{"compound": "(32-52)-twin boundary in WC-prototype TaN", "method": "DFT-PBEsol", "remark": "not checked against measurements", "interfacial energy of the grain boundary [J/m^2]": 2.824}
{"compound": "α-cristobalite SiO2(101) with a single-silanol density of 4.9 nm⁻²", "system": "band of the C-C stretch of CH bonded to two C and Hf (mixed with the bend of CH bonded to two C and Hf; the highest in wavenumber of 3 such; 2 modes per cell) at the reacting site after the step O-H* + Hf(MeCp)2Me(OMe) → O-Hf(MeCp)2(OMe)* + CH4, 1.6 nm² cell", "method": "rev-vdW-DF2", "remark": "not checked against measurements; the product may have lower forms", "out-of-plane IR intensity per cell [km/mol]": 1.3}
{"compound": "amorphous phase of InGaZnO4 (3 K/ps quench)", "system": "O atom (bonded to 1 Ga and 3 Zn at 1.85 to 2.12 Å), defect-free, quenched sample 5", "method": "HSE06 on r2SCAN geometries", "remark": "such values missed their lab check; a learned potential made the glass", "C_Q(¹⁷O) [MHz]": -3.65}
{"compound": "bcc W(100) after random deposition of 8.1 N atoms/nm² and subsequent annealing", "system": "mean of 2 samples, 161 Å² surface cell", "method": "DFT (r2SCAN)", "remark": "not checked against measurements; the bare face reconstructs in this cell", "k∥-conserving fraction of electron reflection": 0.36, "probability of electron reflection into another band": 0.40}